Task: estimate the DFT (r2SCAN) result for Sc2CS (space group No. 194).
Answer: dNN(Sc–C) 2.34 Å and dNN(Sc–S) 2.66 Å

Task: estimate the r2SCAN+U+rVV10 result for Rb4CrBr6 (space group No. 128).
Answer: dNN(Cr–Br) 2.54 Å and dNN(Rb–Br) 3.37 Å

Task: estimate the DFT (r2SCAN) result for Cs3Ag2LaF9 (space group No. 164).
Answer: dNN(Ag–F) 2.27 Å, dNN(La–F) 2.31 Å and dNN(Cs–F) 3.06 Å

Task: estimate the r2SCAN+rVV10 result for C10H18 (space group No. 14).
Answer: dNN(C–H) 1.08 Å